Simulation summary

optPBE-vdW predicts that an In_{Si} center in β-Sr₂SiO₄ (#14) (1 out of 4) has a total spin magnetic moment of the cell of 0.999 μ_B and a max. atomic spin moment m_s of 0.412 μ_B.
HSE06 hybrid DFT predicts that the (010) surface of Pb4 Se2 Sn1 Te3 (#44) (9.5 Å slab) has a mean nearest-neighbour (NN) spacing of 3.007 Å, a slab thickness between the outermost nuclei of 6.429 Å and a shortest interatomic distance d_min of 2.849 Å.
r2SCAN meta-GGA gives Ag1 As1 Cu2 S1 Se3 (#8) a crystal density of 5.494 g cm⁻³, a mean nearest-neighbour (NN) spacing of 2.348 Å, a mean S–neighbor distance (4 nearest neighbors) of 2.330 Å and a mean Se–neighbor distance (4 nearest neighbors) of 2.467 Å.
HSE06 hybrid DFT predicts that the (100) surface of Ag1 P1 Se1 (#62) (18.4 Å slab) has a calculated band gap of 0.0 eV.